Calculated properties

Compound; System; Theory; Remark; Result
C-type Y2O3; silicon–hydrogen defect pair (Si_Y–H_i), q = +2, 6-fold coordinated Y site, host Y–O bond lengths 2.25–2.33 Å; r2SCAN meta-GGA; -; "Bader charge of Y (one atom 4.7 Å from the defect's centre) 2.20 e; Bader charge of Y (one atom 4.8 Å from the defect's centre) 2.19 e"
an O vacancy with added 2 H near the interface of orthorhombic Hf0.5Zr0.5O2(100) on amorphous SiO2; 5.9 Å into the orthorhombic Hf0.5Zr0.5O2 from interface 1; HISS; "one site in one model; a metastable level in HSE06; the passivant doesn't stay bonded at the defect; the same calculation in HSE06 missed its lab check"; "transition level above valence band of orthorhombic Hf0.5Zr0.5O2 (+4/+3) 4.17 eV; transition level above valence band of orthorhombic Hf0.5Zr0.5O2 (+3/+2) 1.90 eV"
one Ca atom on free-standing nanoporous graphene with a F-terminated one-ring pore (6 C atoms removed, 6 rim atoms each bonded to one F); -; rev-vdW-DF2 on r²SCAN+rVV10 geometries; "not checked against measurements; a trap on the path costs more to leave; leaving the opening costs more"; barrier to pass through the sheet from where it lands 0.02 eV
m-HfO2; nitrogen–nitrogen defect pair (NO–NO), 4-fold Hf-coordinated O site (mean distance 2.20 Å) and 4-fold Hf-coordinated O site (mean distance 2.20 Å), total magnetic moment 0 μB for q = 0 and 1 μB for q = -1, metastable configuration for q = 0; DD-r²SCAN; one charge is never the lowest (negative U); "mass-weighted displacement ΔQ between the charge states (0/-1) 4.80 amu^½ Å; largest displacement of an atom between the charge states (0/-1) 0.43 Å"
α-cristobalite SiO2(101) with 4.9 single silanols per nm²; band of the symmetric C-H stretch of CH3 bonded to O (3 modes per cell) at the reacting site after the step Hf-O-H* + Ti(OMe)4 → Hf-O-Ti(OMe)3* + MeOH (earlier: HfCl4 binds at O-H and loses Cl as HCl, then H2O replaces the grafted group's Cl with OH, releasing HCl (three times)), 1.6 nm² cell; r²SCAN+rVV10; "not checked against measurements; the product may have lower forms"; infrared intensity (per cell, field normal to the surface) 63 km/mol
a Si vacancy near the interface of SiO2 on Si0.75Ge0.25(001) strained to Si; 3.5 Å into the Si0.75Ge0.25 from interface 1; HSE06 hybrid DFT; "one site in one model; one charge is only metastable; the defect moves or rebonds away from this site; a nearby site is lower; a lower state of another sort isn't counted; includes a wider rearrangement of the stack; this method missed its lab check"; transition level above valence band of Si0.75Ge0.25 (+2/0) -0.19 eV
bare Co(0001); Cl atom (bonded to Mo) of intact adsorbed MoOCl4, coverage 1.19 per nm²; r²SCAN ΔSCF on r²SCAN+rVV10 geometries; "its lab check passed, but had no case like this; at best metastable, as a reacted form is lower; a charge-transfer final state, so the main line may lie higher"; core-level Cl 2p3/2 binding energy (from the Fermi level, calibrated to one measured line) 197.62 eV
OH-terminated amorphous Al2O3 (7.2 OH nm⁻²); "C atom (in a molecule with no bond to the surface; bonded to H, 2 C and Ru; one of 10 alike) of intact adsorbed RuCp2, surface coverage 0.90 nm⁻²"; PBEsol ΔSCF on r²SCAN+rVV10 geometries; "its lab check passed, but had no case like this; one small patch, and a learned potential made the glass; the surface is metastable, as it has a lower form"; core-level C 1s binding energy (from the vacuum level of the adsorbate-free surface, calibrated to one measured line) 289.48 eV